Computed values

Q: What does DFT-PBE give for intermetallic Li₄Pd₃AuPb₄ (No. 21) (remark: doubtful: it includes the strain energy of another functional's geometry)?
A: The E_f is -0.33 eV/atom.

Task: estimate the SevenNet-0 (machine-learned potential) result for 4H-SiC (P63mc) (started as P63mc).
Answer: E_f -0.28 eV/atom
As measured, SiC (P63mc) has a formation enthalpy of -66.6 kJ/mol (4H).